In3Se7W2 (P-6) by r2SCAN+rVV10 => net magnetic moment μ 0.0 μB/atom
OsB2 (osmium diboride) (P63/mmc) by r2SCAN => net magnetic moment μ 0.0 μB/atom
Cu4ZnGa4Al3 (P-43m) by r2SCAN => net magnetic moment μ 0.0 μB/atom
Na8CaPd (Cmcm) by revTPSS => net magnetic moment μ 0.0 μB/atom
NiS2Zr (P3m1) by r2SCAN+rVV10 => net magnetic moment μ 0.0 μB/atom
HLi4Si2 (Cmmm) by r2SCAN => net magnetic moment μ 0.0 μB/atom
Li2WN2 (P63/mmc) by r2SCAN => net magnetic moment μ 0.0 μB/atom
Al2CsO6Ta (I41/a) by HSE06 => net magnetic moment μ 0.0 μB/atom
Heusler MgNi2Sn by r2SCAN => net magnetic moment μ 0.0 μB/atom
Ti2O3 (Pnma) by r2SCAN+U => net magnetic moment μ 0.4 μB/atom
GaMgN3Si (Cc) by r2SCAN => net magnetic moment μ 0.0 μB/atom
Br5CaNa (Pnma) by HSEsol => net magnetic moment μ 0.0 μB/atom